Computed values

1. LaCuSeTe (space group R-3m): DFT-LDA (remark: doubtful: it includes the strain energy of another functional's geometry) ΔE_f -1.07 eV atom⁻¹